DFT results

- V2WFe (110) surface [Fm-3m, #225], t_film = 10.4 Å: r²SCAN (remark: doubtful) vacuum work function 4.7 eV
- CoNi2Zn (100) surface [I4/mmm, #139], t_film = 5.3 Å: DFT-LDA vacuum work function 4.8 eV
- Hf5C4N, (100) surface slab, around 11 Å thick, {310} surface in the parent cubic setting, substitutional Si on the outermost C sites: r²SCAN (remark: doubtful) vacuum work function 4.9 eV
- NbW5Mo4 [P4/mmm], (110) surface, 6.7 Å film: GGA-PBEsol vacuum work function 4.8 eV
- marcasite-type RuN2 (100) surface, t_film = 6.1 Å: HSEsol+SOC (remark: doubtful) vacuum work function 4.8 eV
- TiTa2Ru5Al2 (101) surface [P4/mmm, #123], t_film = 12.1 Å: GGA-PBEsol vacuum work function 4.1 eV
- Ca2Mg5Y (100) surface [I4/mmm, #139], t_film = 5.3 Å: HSE vacuum work function 3.2 eV
- Pd5Te [Cmmm], (100) surface, 8.1 Å film: TM vacuum work function 4.8 eV
- Ga2Sn2Bi (100) surface [P4/mbm, #127], t_film = 4.3 Å: r2SCAN+SOC vacuum work function 4.4 eV
- V4AgGaC2 (11-20) surface [P-6m2, #187], t_film = 5.8 Å: r²SCAN vacuum work function 3.8 eV
- WRh2Cu, (100) surface slab, film thickness ca. 8 Å, Miller indices {110} in the underlying tetragonal lattice, Ni substitution at the outermost Cu positions: HSE vacuum work function 4.7 eV
- TiTa4Nb5 [P4/mmm], (110) surface, 9.3 Å film: r2SCAN+SOC vacuum work function 4.7 eV
- SrCuZnGe2 [P4/nmm], (100) surface, 8.6 Å film: r²SCAN vacuum work function 3.8 eV
- FeAs4 [C2/m], (001) surface, 13.9 Å film: optPBE-vdW vacuum work function 5.0 eV
- RuAgCu2, (11-20) surface slab, approximately 8 Å thick, with Rh on the outermost Ag sites: r²SCAN vacuum work function 4.5 eV
- PtAl4Ge, (101) surface slab, ~14 Å thick, indexed on the ordered crystal's axes, outermost Al replaced by In: GGA-PBEsol vacuum work function 4.1 eV
- BaAg2BSe4 (100) surface [I-42m, #121], t_film = 10.2 Å: GGA-PBEsol vacuum work function 5.1 eV
- UPAs [P4/nmm], (100) surface, 5.7 Å film: GGA-PBEsol vacuum work function 3.8 eV
- W2Fe3P (10-10) surface [P6_3/mmc, #194], t_film = 4.1 Å: r²SCAN vacuum work function 4.8 eV
- WVO4 (001) surface [P-42_1m, #113], t_film = 11.1 Å: rMS-RPBEl vacuum work function 4.7 eV
- CaMgSb (100) surface [I4/mmm, #139], t_film = 6.6 Å: HSE (remark: doubtful) vacuum work function 3.6 eV
- InSb2Te4 [R-3m, #166], nanosheet, 1-layer: HSE06+D3(BJ) vacuum work function 4.6 eV
- Zr3NbS8 [R-3m], sheet, 2 layers: rev-vdW-DF2 vacuum work function 5.8 eV
- W3Mo2Ni (010) surface [Amm2, #38], t_film = 6.4 Å: HISS vacuum work function 4.2 eV
- AgCu9 [P4/mmm], (101) surface, 7.7 Å film: GGA-PBEsol vacuum work function 4.6 eV
- Sr2Cu (010) surface [Pnma, #62], t_film = 8.6 Å: GGA-PBEsol vacuum work function 2.7 eV
- Mg4PtSi2 (11-20) surface [R-3m, #166], t_film = 6.6 Å: HISS vacuum work function 4.0 eV
- Sc3Rh2Al (110) surface [P4/mmm, #123], t_film = 9.1 Å: SG4 vacuum work function 3.9 eV
- BaIn3Bi, (100) film, about 7 Å thick, with Pb for the outermost In: GGA-PBEsol vacuum work function 3.3 eV
- Ca2La3Ir2 (110) surface [C2/m, #12], t_film = 7.5 Å: GGA-PBEsol vacuum work function 2.9 eV
- Rh8Pt (110) surface [I4/mmm, #139], t_film = 11.4 Å: HSE vacuum work function 5.2 eV
- HgGaTeI, neutral mercury-on-iodine antisite defect in a sheet, 36-atom simulation cell: HSE (remark: doubtful) vacuum work function 3.8 eV